DFT results

Within PBEsol, a neutral Si-on-Mg antisite (Si_Mg) in MgNiSi in I4/mmm (30-atom supercell) is found to have a density of states within about 0.4 eV of the Fermi energy of 0.469 states/eV per atom.

Within PBEsol, Se at the S position (Se_S) (site 3 of 3) in MgLa3AlS7 in P6_3 (1 of 14 replaced) is found to have a substitution energy of 0.5 eV.

Neutral C in an interstitial position (C_i) in Ca3Ga4Al2 in C2/m (27-atom supercell) was studied in PBEsol, where its density of states within about 0.4 eV of the Fermi energy equals 0.398 states/eV per atom.

SrPt3Si2 in P6_3/mmc was studied in PBEsol, where its minimum optical phonon frequency ω_min at the Γ point (imaginary modes negative) equals 33.98 1/cm.